DFT results

A free-standing 2D crystal of 3R-tungsten(IV) sulfide (R3m, no. 160) (2L) was studied in PBE+D3(BJ) (remark: doubtful), where its EA equals 3.8 eV.